Simulation summary

[r2SCAN+SOC] YTaO4 [Pmn21], (100) surface, 10.6 Å film (remark: doubtful: the cells may differ in a second way, such as a distortion that only some of them made, so their differences needn't come from the stated change): E_vac − E_CBM = 2.7 eV
[HSE06] monoclinic ordered PbS0.25Se0.25Te0.5 [No. 8], (010) facet, 11.0 Å film: E_vac − E_CBM = 3.8 eV
[r2SCAN+rVV10] trigonal germanium diiodide [No. 164], two-dimensional crystal, 1 layer: E_vac − E_CBM = 3.6 eV
[HSEsol] SnH2F2 [P21], sheet, 1 layer: E_vac − E_CBM = 1.5 eV
[vdW-DF-cx] monoclinic La3NPBi [No. 11], (010) facet, 8.6 Å film: E_vac − E_CBM = 2.0 eV
[SCAN+rVV10] Pb3Sn2Se2Te3 [C2/m], (100) surface, 6.4 Å film: E_vac − E_CBM = 4.3 eV
[PBEsol] monoclinic Ni5O8 [No. 12], (100) facet, 4.5 Å film (remark: not the ground state): E_vac − E_CBM = 5.4 eV
[LDA] monoclinic Rb2Cu2ZrS4 [No. 12], (010) facet, 3.8 Å film: E_vac − E_CBM = 2.3 eV